First-principles data

Calculations on Y-doped wurtzite Al0.75Sc0.25N with Y on 8.33% of cation sites ((0001) film, in-plane biaxial strain +1%, a single quasi-random Al32Sc12Y4N48 configuration) with r²SCAN+rVV10 (remark: not checked against measurements) yield a piezoelectrically stiffened longitudinal sound velocity along the c axis of 8.60 km/s. Calculations on wurtzite GaN with Mg on 16.7% of the cation sites and Ti on 16.7% of the cation sites (stress-free, one quasi-random Ga32Mg8Ti8N48 cell) with r²SCAN+rVV10 (remark: not checked against measurements) yield a piezoelectrically stiffened longitudinal sound velocity along the c axis of 7.67 km/s. Calculations on B-doped wurtzite GaN with B on 8.33% of cation sites ((0001) film, in-plane biaxial strain -1%, a single quasi-random Ga44B4N48 configuration) with r²SCAN+rVV10 (remark: not checked against measurements) yield a piezoelectrically stiffened longitudinal sound velocity along the c axis of 8.41 km/s. With HSE06, we obtain for wurtzite BeO with Zn on 33.3% of the cation sites (stress-free, one quasi-random Be32Zn16O48 cell) (remark: not checked against measurements) a piezoelectrically stiffened longitudinal sound velocity along the c axis of 8.87 km/s. Calculations on ZnS in the B4 (wurtzite) structure (at the equilibrium lattice parameters) with PBEsol (remark: not checked against measurements) yield a piezoelectrically stiffened longitudinal sound velocity along the c axis of 5.98 km/s. Calculations on wurtzite GaN with Lu on 33.3% of the cation sites ((0001) film at 0% biaxial strain, one quasi-random Ga32Lu16N48 cell) with PBEsol (remark: not checked against measurements) yield a piezoelectrically stiffened longitudinal sound velocity along the c axis of 5.56 km/s. Calculations on w-Al0.75Sc0.25N with 6.25% Zr and 2.08% compensating vacancies on the cation sublattice ((0001) film, in-plane biaxial strain -3%, a single quasi-random Al32Sc12Zr3N48 configuration) with LDA (remark: not checked against measurements) yield a piezoelectrically stiffened longitudinal sound velocity along the c axis of 8.78 km/s. Calculations on w-ZnO with 4.17% La and 2.08% compensating vacancies on the cation sublattice (0 GPa, Zn45La2O48 quasirandom supercell, single configuration) with r2SCAN (remark: not checked against measurements) yield a piezoelectrically stiffened longitudinal sound velocity along the c axis of 6.09 km/s.